PBE0-D3(BJ) run on gas-phase reaction SiH3(StBu) → SiH3(SH) + Me2C=CH2 finished: size of the imaginary frequency along the reaction coordinate at the transition state = 984 cm⁻¹, C···H separation in the TS structure for the bond undergoing scission = 1.200 Å, S···C separation in the TS structure for the bond undergoing scission = 2.922 Å, length of the incipient S-H bond at the first-order saddle point = 1.986 Å
r2SCAN+rVV10 run on 0.25 ML O(hcp)/Ru(0001) in the (2×2) phase, reaction Ru(dmbd)(CO)3 → C9H9O3Ru* + H* (by C-H scission, on the surface's metal atoms; Ru(dmbd)(CO)3 = tricarbonyl(2,3-dimethylbutadiene)ruthenium), 1.01 nm² periodic slab model finished: Bader partial charge on the reacting Ru atom in the transition-state structure = 0.08 e, Bader partial charge on the reacting C atom in the transition-state structure = -0.15 e, Bader partial charge on the reacting H atom in the transition-state structure = -0.04 e
RPBE//rev-vdW-DF2 run on Ti(NH2)F* on N/Ti-terminated TiN(100) (remark: the same calculation in rev-vdW-DF2 missed its lab check) finished: reaction energy to form it from solid titanium and gaseous HF, NH3 and H2 = -1.90 eV
rev-vdW-DF2 run on Sb substituting for one Ir atom 0.7 Å beneath the stepped Ir(211) surface, antimony relaxes away from the ideal site (remark: this method missed its lab check on pure metals; metastable, as the impurity lies lower away from the site) finished: ΔE_sub (Sb from SbH3(g) − 3/2 H2(g), Ir to Ir(s)) = -2.64 eV, E_seg (vs. equivalent site 4.6 Å deep, negative when this site is preferred) = -2.62 eV
B3LYP-D4/C-PCM with 12 explicit outer waters run on [Ni(C6H4N3)(H2O)5]+ in water, octahedral, triplet, ligand bound by 1 ring N; ligand, in any protonation state: benzotriazole finished: mean length of the bonds between Ni and the ligand's endocyclic N = 2.053 Å, average nickel–water bond length = 2.122 Å, count of donated hydrogen bonds to outer-sphere water = 10, number of H-bonds accepted from outer-shell waters = 6
r²SCAN run on reduced-density amorphous InGaZnO4 (ρ = 5.24 g cm⁻³), O atom (bonded to 3 In; to 3 In and 1 Zn without the defect; 1.82 Å from the defect) at an O vacancy (charge +2; the missing O was bonded to 2 In and 1 Zn; nearest metals In at 2.0 Å, In at 2.1 Å, Zn at 2.3 Å, Ga at 3.1 Å and Zn at 3.2 Å) (remark: such values missed their lab check; a learned potential made the glass; includes a lasting rearrangement of the glass) finished: ¹⁷O quadrupolar coupling constant C_Q = 4.91 MHz, EFG asymmetry parameter η = 0.13
CCSD(T)//PBE0-D3(BJ) run on gas-phase reaction SnEt4 + H2O → SnEt3(OH) + C2H6 (remark: not checked against measurements) finished: molar enthalpy of reaction, Δ_rH_m, at 298 K = -50.7 kJ/mol
HSE run on lanthanum- and aluminum-doped Pca2_1 Hf0.5Zr0.5O2 with the two dopants on 3.12% and 3.12% of the cation sites respectively and 1.56% of the O sites vacant for charge compensation, zero external stress, random alloy modelled by one Hf15Zr15LaAlO63 SQS finished: direction-averaged clamped-strain static permittivity = 23.1, static relative permittivity ε_r along the long axis a at constant strain = 20.7, low-frequency dielectric constant along [010], clamped cell = 23.8, static relative permittivity ε_r along the polar c-axis at constant strain = 24.8
r²SCAN run on amorphous phase of In-Ga-Zn-O with 1:1:2 cation stoichiometry, In atom (bonded to 6 O; 3.08 Å from the defect) at an O vacancy holding two H (charge 0; as two H on metals; the missing O was bonded to 1 In and 3 Zn; nearest metals Zn at 1.8 Å, In at 2.1 Å, Zn at 2.1 Å, Zn at 2.6 Å and Zn at 3.5 Å) (remark: such values missed their lab check, which had only other elements; a learned potential made the glass) finished: quadrupole coupling constant C_Q of ¹¹⁵In = -106 MHz, EFG asymmetry parameter η = 0.57
r2SCAN with semicore states run on amorphous phase of In-Ga-Zn-O with 1:3:2 cation stoichiometry, O atom (bonded to 2 In and 2 Ga at 1.96 to 2.33 Å), quenched, defect-free, sample ID 1 (remark: such values missed their lab check; a learned potential made the glass) finished: ¹⁷O quadrupolar coupling constant C_Q = 2.59 MHz
transition-state theory on ωB97M-V//r2SCAN+rVV10 run on Si(100)-(2×1), with one H on each dimer atom, etch step (*Si)2(*SiH)SiF + HF(g) → (*Si)2SiF2 + *SiH2 (HF breaking the Si-Si dimer bond), 1.18 nm² cell (remark: r2SCAN+rVV10 missed its lab check on barriers) finished: log10 of the rate per vacant site in s⁻¹ for barrier crossing from the gas phase, 1 Torr and 25 °C = -17.0, log10 of the rate per vacant site in s⁻¹ for barrier crossing from the gas phase, 1 Torr and 250 °C = -8.3, log10 of the rate per vacant site in s⁻¹ for barrier crossing from the gas phase, 1 Torr and 600 °C = -3.6, log10 of the rate coefficient in s⁻¹ for crossing the activation barrier from the adsorbed state, 25 °C = -13.2, log10 of the rate coefficient in s⁻¹ for crossing the activation barrier from the adsorbed state, 250 °C = -2.2, log10 of the rate coefficient in s⁻¹ for crossing the activation barrier from the adsorbed state, 600 °C = 3.7
r2SCAN+rVV10 run on a free-standing (101) film of 5 cation layers cut from tetragonal (P42/nmc) ZrO2, indexed on a 3.6 × 3.6 × 5.2 Å cell, with 1 HF taken up on each face per 45 Å² cell (remark: not checked against measurements) finished: mean bond distance from surface OH to its 2 neighbouring cations = 2.24 Å, average Bader charge of surface OH bonded to 2 cations = -0.70 e